DFT results

Formula & Space group & System & Method & Result \\
\hline
LaAgV2O6 & P4/mmm & - & DFT (PBE) & E_form -2.33 eV per atom \\
orthorhombic Co1 Cu1 Ge1 Si1 & Pmc21 & +2.4% uniaxial strain along [010] & r2SCAN+rVV10 & density of electronic states g(E) within roughly 0.2 eV on either side of the Fermi level 0.318 states/eV per atom \\
monoclinic Mo2 Nb2 Se5 Te3 & Pm & +0.8% uniaxial strain along [001] & PBE+D3(BJ) & length of lattice vector a 5.939 Å; unit cell dimension b 3.416 Å; unit cell dimension c 13.13 Å; mass per unit volume 7.201 g/cm^3; average nearest-neighbor distance 2.607 Å; shortest center-to-vertex distance in the Mo coordination polyhedron 2.541 Å \\
hexagonal Hf1 Mo1 N2 & P-6m2 & -0.8% uniaxial strain along [1-100] & DFT-LDA & calculated E_gap 0.00 eV \\